Calculated properties

PBEsol + Landauer transport predicts that Mg at the Σ3 (112)[1-10] symmetric tilt grain boundary (coherent twin) in bcc Mo (substituting for Mo, 8.22 solute atoms per nm²) (remark: the same calculation in r2SCAN missed its lab check on pure metals' clean boundaries; the solute hardly binds there; the solute's site lies off the boundary plane; the solute changed the boundary's structure; may not be converged) has a solute-induced increase in specific grain boundary resistance of 0.39 fΩ m², a specific resistance of 1.04 fΩ m², a R̄ of 56.3 % and an area-normalised Landauer conductance, G/A of 0.5421 ×10¹⁵ S/m².